Calculated properties

## V_O complex with 2 N replacing 2 neighboring O, near the a-Al2O3/a-InGa3Zn2O8 interface, 0.3 Å into the a-InGa3Zn2O8 from interface 1
HSE results
remark: one site in one model; a metastable level; involves a charge at which two N have bonded as N2 or its anion; the defect moves or rebonds away from this site; includes a wider rearrangement of the stack; an unsure charge correction; this method missed its lab check
transition level above valence band of amorphous InGa3Zn2O8 (+6/+5): 2.05 eV